1. Rb2SeBr4 (I4/mmm): r²SCAN ΔHf -1.32 eV atom⁻¹
2. Mg3Cd2HgS6 (P3m1): LDA (remark: doubtful: it includes the strain energy of another functional's geometry) ΔHf -1.02 eV atom⁻¹
3. Mg2SO (Cmmm): r²SCAN+D3(BJ) ΔHf -2.21 eV atom⁻¹
4. LiIr (P-6m2): SevenNet-l3i5 (machine-learned potential) ΔHf -0.26 eV atom⁻¹
5. CaLa2Au (R-3m): BLYP (remark: doubtful: it includes the strain energy of another functional's geometry) ΔHf -0.30 eV atom⁻¹
6. Ta5VSe4 (Cmmm): rVV10 ΔHf -0.42 eV atom⁻¹
7. RbPF6 (C2/m): GGA-PBEsol ΔHf -2.85 eV atom⁻¹
8. Sc4As3S (Cmmm): r²SCAN ΔHf -1.78 eV atom⁻¹
9. SrAu2GeSn (Imm2): HSE ΔHf -0.49 eV atom⁻¹
10. ZrGa7 (Fm-3m): PET-MAD-S 1.6 (machine-learned potential) ΔHf -0.21 eV atom⁻¹
11. TiIrCoGe (I-4m2): r²SCAN+rVV10 ΔHf -0.55 eV atom⁻¹
12. RhPt (R-3m): GGA-PBEsol ΔHf -0.01 eV atom⁻¹
13. GaAl2P3 (C222): GGA-PBEsol ΔHf -0.52 eV atom⁻¹
14. chalcopyrite MgSiAs2: PET-MAD-S 1.6+D3(BJ) (machine-learned potential) ΔHf -0.41 eV atom⁻¹
15. TaNbSi3C5 (P3m1): PET-OMat-S (machine-learned potential) ΔHf 0.04 eV atom⁻¹
16. ordered Ga0.625Al0.375N (R3m): r²SCAN ΔHf -1.00 eV atom⁻¹
17. SrAuAs (P63/mmc): PET-OMat-S (machine-learned potential) ΔHf -0.93 eV atom⁻¹
18. AuPSeS (P1): MACE-MPA-0+D3(BJ) (machine-learned potential) ΔHf -0.10 eV atom⁻¹
19. ordered Sn0.5Ge0.3Si0.2 (R3m): AM05 (remark: doubtful: it includes the strain energy of another functional's geometry) ΔHf 0.14 eV atom⁻¹
20. CuTiP2 (P4/nmm): HSE (remark: doubtful: it includes the strain energy of another functional's geometry) ΔHf -0.67 eV atom⁻¹
21. NbTa2Mo5 (I4/mmm): GGA-PBEsol ΔHf -0.14 eV atom⁻¹
22. CsKWO2F4 (Cm): SCAN+rVV10 ΔHf -2.75 eV atom⁻¹
23. SeO2 (P42/mbc): LDA (remark: doubtful: it includes the strain energy of another functional's geometry) ΔHf -0.93 eV atom⁻¹; vs experiment: formation enthalpy = -230.1 kJ/mol (298 K)
24. Al4NPAs2 (Amm2): PET-MAD-S 1.6 (machine-learned potential) ΔHf -0.62 eV atom⁻¹
25. Li2CdI4 (C2/m): WC ΔHf -1.07 eV atom⁻¹
26. Cs2KAlCl6 (Fm-3m): PET-OMat-S (machine-learned potential) ΔHf -2.02 eV atom⁻¹
27. LaN (P63/mmc): optB88-vdW ΔHf -1.32 eV atom⁻¹; vs experiment: LaN (NaCl type, Fm-3m): formation enthalpy = -72 kcal/mol
28. ScCoC2 (Amm2): TM ΔHf -0.38 eV atom⁻¹
29. InGaAl3P5 (Imm2): PET-MAD-S 1.6 (machine-learned potential) ΔHf -0.61 eV atom⁻¹
30. Ta2BeNb3 (R-3m): mBEEF ΔHf 0.18 eV atom⁻¹
31. NbSe4 (P4/mcc): HSE ΔHf -0.60 eV atom⁻¹
32. TiPtCuIn (F-43m): GGA-PBEsol ΔHf -0.48 eV atom⁻¹